Simulation summary

formula	symmetry	system	method	calculated band gap [eV]
Pt4MgGa5	Cm	-	r2SCAN+rVV10	0.00
Ti4PbSiN2	P-6m2	on the lattice of Ti4SnSiN2	DFT (r2SCAN)	0.00
Cu5Ta	P-62m	uniaxially strained by +2% along [0001]	TM	0.00
PbGeAs2	I-42d	-	OFR2	0.00